rutile SnO<sub>2</sub> (P4<sub>2</sub>/mnm), gold-for-tin substitution, charge -1, spin 1, about D2h symmetry, nucleus: O with 3 Sn at 2.04 to 2.08 Å, 4.7 Å from the atom with the most spin, mean of 2 alike by r2SCAN on HSE06 geometries (remark: the ground state is unsure; in a test radical the isotropic part was over 25% off the all-electron value) -> isotropic ¹⁷O hyperfine coupling a -9.71 MHz, axial ¹⁷O hyperfine coupling b (A∥ = a + 2b) -1.19 MHz
monoclinic HfO2 (P21/c), Ti on Hf's site next to Zr on Hf's site, charge -2, spin 1, about C1 symmetry, nucleus: O with 1 Zr at 1.96 Å, 1 Hf at 2.05 Å and 1 Ti at 2.14 Å, 2.14 Å from the atom with the most spin by PBEsol on HSE06 geometries -> isotropic ¹⁷O hyperfine coupling a 3.82 MHz, axial ¹⁷O hyperfine coupling b (A∥ = a + 2b) 0.39 MHz, quadrupole coupling eQVzz/h of ¹⁷O -0.80 MHz, net spin on the atom (in its Voronoi cell) 0.040 electrons
ZnO, rhodium-for-zinc substitution, charge 0, spin 3/2, about C3v symmetry, nucleus: O with 4 Zn at 1.96 to 1.98 Å, 4.99 Å from the atom with the most spin, mean of 3 alike by DD-PBE0 on HSE06 geometries -> isotropic ¹⁷O hyperfine coupling a -0.86 MHz, axial ¹⁷O hyperfine coupling b (A∥ = a + 2b) -0.20 MHz, quadrupole coupling eQVzz/h of ¹⁷O 0.25 MHz, net spin on the atom (in its Voronoi cell) 0.002 electrons
alpha-Al2O3 (R-3c), Mg on Al's site next to interstitial Cu, charge +1, spin 1/2, about C1 symmetry, nucleus: O with 3 Al at 1.86 to 2.04 Å, 1 Cu at 1.95 Å and 1 Mg at 2.08 Å, 1.95 Å from the atom with the most spin by DFT-HSE06 -> isotropic ¹⁷O hyperfine coupling a -31.9 MHz, axial ¹⁷O hyperfine coupling b (A∥ = a + 2b) -13.7 MHz, quadrupole coupling eQVzz/h of ¹⁷O -1.80 MHz, field-gradient asymmetry η 0.79, net spin on the atom (in its Voronoi cell) 0.070 electrons, net s spin on the atom (in its PAW sphere) 0.004 electrons
α-quartz SiO<sub>2</sub> (P3<sub>2</sub>21), nitrogen-for-oxygen substitution neighboring an interstitial lithium atom, charge -1, spin 1/2, about C1 symmetry, nucleus: O with 2 Si at 1.60 to 1.74 Å and 1 Li at 1.85 Å, 1.74 Å from the atom with the most spin by r2SCAN on HSE06 geometries (remark: this charge is never the stable one; in a test radical the isotropic part was over 25% off the all-electron value) -> isotropic ¹⁷O hyperfine coupling a -177 MHz, axial ¹⁷O hyperfine coupling b (A∥ = a + 2b) -13.9 MHz
monoclinic ZrO<sub>2</sub>, aluminum-for-zirconium substitution neighboring a germanium-for-zirconium substitution, charge 0, spin 1/2, about C1 symmetry, nucleus: O with 1 Al at 1.88 Å and 2 Zr at 2.02 to 2.15 Å, 2.61 Å from the atom with the most spin by DFT-HSE06 (remark: a lower, rearranged state exists) -> isotropic ¹⁷O hyperfine coupling a -2.56 MHz, axial ¹⁷O hyperfine coupling b (A∥ = a + 2b) -3.46 MHz, quadrupole coupling eQVzz/h of ¹⁷O -0.99 MHz, field-gradient asymmetry η 0.57, net spin on the atom (in its Voronoi cell) 0.017 electrons, net p spin on the atom (in its PAW sphere) 0.016 electrons
bixbyite In<sub>2</sub>O<sub>3</sub> (Ia-3), cadmium-for-indium substitution, charge +1, spin 1, on the In site with 6 O at a mean 2.19 Å, about C2 symmetry, nucleus: O with 3 In at 2.16 to 2.19 Å and 1 Cd at 2.25 Å, 2.84 Å from the atom with the most spin, mean of 2 alike by PBEsol on HSE06 geometries (remark: a lower, rearranged state exists) -> isotropic ¹⁷O hyperfine coupling a -3.21 MHz, axial ¹⁷O hyperfine coupling b (A∥ = a + 2b) -10.7 MHz, quadrupole coupling eQVzz/h of ¹⁷O -2.44 MHz, net spin on the atom (in its Voronoi cell) 0.140 electrons
antiferrodistortive SrTiO<sub>3</sub>, osmium-for-titanium substitution, charge +1, spin 3/2, about C1 symmetry, nucleus: O with 1 Os at 1.95 Å, 1 Ti at 2.00 Å and 2 Sr at 2.69 to 2.78 Å, 1.95 Å from the atom with the most spin by DFT-HSE06 (remark: some of the distortion may be the host's own) -> isotropic ¹⁷O hyperfine coupling a -1.98 MHz, axial ¹⁷O hyperfine coupling b (A∥ = a + 2b) 3.65 MHz, quadrupole coupling eQVzz/h of ¹⁷O -4.04 MHz, field-gradient asymmetry η 0.02, net spin on the atom (in its Voronoi cell) 0.137 electrons, net s spin on the atom (in its PAW sphere) 0.001 electrons
ordered Hf<sub>0.5</sub>Zr<sub>0.5</sub>O<sub>2</sub> (Pc), gallium-for-hafnium substitution neighboring a silicon-for-hafnium substitution, polar orthorhombic phase, Hf and Zr in alternate (001) planes, charge 0, spin 1/2, about C1 symmetry, nucleus: O with 1 Ga at 1.89 Å, 1 Zr at 2.15 Å and 1 Hf at 2.22 Å, 2.99 Å from the atom with the most spin by DD-PBE0 on HSE06 geometries (remark: a lower, rearranged state exists) -> isotropic ¹⁷O hyperfine coupling a -3.14 MHz, axial ¹⁷O hyperfine coupling b (A∥ = a + 2b) -3.14 MHz, quadrupole coupling eQVzz/h of ¹⁷O -4.00 MHz, net spin on the atom (in its Voronoi cell) 0.017 electrons
argutite (GeO<sub>2</sub>), vanadium-for-germanium substitution, charge 0, spin 1/2, about D2h symmetry, nucleus: O with 2 Ge at 1.88 Å and 1 V at 1.92 Å, 1.92 Å from the atom with the most spin, mean of 2 alike by PBEsol on HSE06 geometries -> isotropic ¹⁷O hyperfine coupling a 3.38 MHz, axial ¹⁷O hyperfine coupling b (A∥ = a + 2b) 1.12 MHz, quadrupole coupling eQVzz/h of ¹⁷O 5.73 MHz, net spin on the atom (in its Voronoi cell) -0.012 electrons
HfSiO4 (I41/amd), F on O's site next to Si on Hf's site, charge 0, spin 1/2, about C1 symmetry, nucleus: O with 1 Si at 1.61 Å and 1 Hf at 2.04 Å, 2.49 Å from the atom with the most spin by DFT-HSE06 -> isotropic ¹⁷O hyperfine coupling a -27.4 MHz, axial ¹⁷O hyperfine coupling b (A∥ = a + 2b) -5.88 MHz, quadrupole coupling eQVzz/h of ¹⁷O -3.28 MHz, field-gradient asymmetry η 0.40, net spin on the atom (in its Voronoi cell) 0.042 electrons, net s spin on the atom (in its PAW sphere) 0.003 electrons
4H-SiC (P6<sub>3</sub>mc), scandium-for-silicon substitution neighboring an interstitial oxygen atom, 4H polytype, charge +1, spin 1, on the quasi-cubic site of Si, about C1 symmetry, nucleus: O with 1 C at 1.37 Å, 1 Si at 1.68 Å and 1 Sc at 2.03 Å, part of the defect, 1.37 Å from the atom with the most spin by DD-PBE0 on HSE06 geometries (remark: the ground state is unsure) -> isotropic ¹⁷O hyperfine coupling a -5.25 MHz, axial ¹⁷O hyperfine coupling b (A∥ = a + 2b) -5.82 MHz, quadrupole coupling eQVzz/h of ¹⁷O 8.52 MHz, net spin on the atom (in its Voronoi cell) 0.090 electrons
h-BN (P6<sub>3</sub>/mmc), oxygen-for-nitrogen substitution neighboring an oxygen-for-nitrogen substitution, at the measured lattice, charge -1, spin 1/2, about C1 symmetry, nucleus: O with 2 B at 1.40 to 1.41 Å, part of the defect, 1.41 Å from the atom with the most spin by DFT-HSE06 -> isotropic ¹⁷O hyperfine coupling a -12.8 MHz, axial ¹⁷O hyperfine coupling b (A∥ = a + 2b) -14.5 MHz, quadrupole coupling eQVzz/h of ¹⁷O 6.32 MHz, field-gradient asymmetry η 0.40, net spin on the atom (in its Voronoi cell) 0.077 electrons, net s spin on the atom (in its PAW sphere) 0.002 electrons
hexagonal La<sub>2</sub>O<sub>3</sub>, germanium-for-lanthanum substitution neighboring an oxygen vacancy defect, charge 0, spin 1/2, on the O site with 4 La at a mean 2.39 Å, about Cs symmetry, nucleus: O with 4 La at 2.32 to 2.57 Å, part of the defect, 3.39 Å from the atom with the most spin by r2SCAN on HSE06 geometries (remark: this charge is never the stable one; in a test radical the isotropic part was over 25% off the all-electron value) -> isotropic ¹⁷O hyperfine coupling a -7.13 MHz, axial ¹⁷O hyperfine coupling b (A∥ = a + 2b) -2.40 MHz
zircon (ZrSiO<sub>4</sub>), lanthanum-for-zirconium substitution neighboring an interstitial hydrogen atom, charge +2, spin 1, about C1 symmetry, nucleus: O with 1 Si at 1.64 Å and 1 Zr at 2.09 Å, 6.8 Å from the atom with the most spin by PBEsol on HSE06 geometries (remark: the defect's images may have set the spin's place) -> isotropic ¹⁷O hyperfine coupling a -20.2 MHz, axial ¹⁷O hyperfine coupling b (A∥ = a + 2b) -33.1 MHz, quadrupole coupling eQVzz/h of ¹⁷O -5.99 MHz, net spin on the atom (in its Voronoi cell) 0.419 electrons
sinoite (Si<sub>2</sub>N<sub>2</sub>O), manganese-for-silicon substitution, charge 0, spin 3/2, about C1 symmetry, nucleus: O with 1 Si at 1.62 Å and 1 Mn at 1.77 Å, 1.77 Å from the atom with the most spin by DD-PBE0 on HSE06 geometries -> isotropic ¹⁷O hyperfine coupling a -6.73 MHz, axial ¹⁷O hyperfine coupling b (A∥ = a + 2b) -4.56 MHz, quadrupole coupling eQVzz/h of ¹⁷O -3.71 MHz, net spin on the atom (in its Voronoi cell) 0.080 electrons
beta-Ga<sub>2</sub>O<sub>3</sub>, tin-for-gallium substitution neighboring the oxygen self-interstitial, charge 0, spin 1/2, on the Ga site with 6 O at a mean 2.00 Å, about C1 symmetry, nucleus: O with 2 Ga at 1.86 to 1.91 Å, 1 Sn at 2.05 Å and 1 O at 2.11 Å, 2.11 Å from the atom with the most spin by DFT-HSE06 (remark: this charge is never the stable one) -> isotropic ¹⁷O hyperfine coupling a -43.7 MHz, axial ¹⁷O hyperfine coupling b (A∥ = a + 2b) -38.5 MHz, quadrupole coupling eQVzz/h of ¹⁷O 2.24 MHz, field-gradient asymmetry η 0.64, net spin on the atom (in its Voronoi cell) 0.208 electrons, net s spin on the atom (in its PAW sphere) 0.007 electrons
cubic Y<sub>2</sub>O<sub>3</sub> (Ia-3), nickel-for-yttrium substitution, charge -2, spin 1/2, on the Y site with 6 O at a mean 2.28 Å, about C1 symmetry, nucleus: O with 1 Ni at 2.01 Å and 3 Y at 2.22 to 2.31 Å, 2.01 Å from the atom with the most spin by DD-PBE0 on HSE06 geometries -> isotropic ¹⁷O hyperfine coupling a -7.88 MHz, axial ¹⁷O hyperfine coupling b (A∥ = a + 2b) -2.56 MHz, quadrupole coupling eQVzz/h of ¹⁷O -2.07 MHz, net spin on the atom (in its Voronoi cell) 0.004 electrons
MgO, nitrogen-for-oxygen substitution neighboring a magnesium vacancy defect, charge -1, spin 1, about C2v symmetry, nucleus: O with 6 Mg at 2.08 to 2.14 Å, 2.93 Å from the atom with the most spin, mean of 2 alike by DD-PBE0 on HSE06 geometries -> isotropic ¹⁷O hyperfine coupling a -4.68 MHz, axial ¹⁷O hyperfine coupling b (A∥ = a + 2b) -3.80 MHz, quadrupole coupling eQVzz/h of ¹⁷O -0.87 MHz, net spin on the atom (in its Voronoi cell) 0.040 electrons